{"compound": "Al3InN4", "space_group": "Cm", "system": "start: r²SCAN, carriers: holes", "method": "G0W0 from r2SCAN, with spin-orbit coupling where it matters, at 300 K", "DOS mass of holes mdh from G0W0 quasiparticle bands [m_0]": 2.32}
{"compound": "CaSbO2Cl", "space_group": "P2_1/m", "method": "G0W0 from r2SCAN, with spin-orbit coupling where it matters, at 300 K", "DOS mass of holes mdh from G0W0 quasiparticle bands [m_0]": 2.12}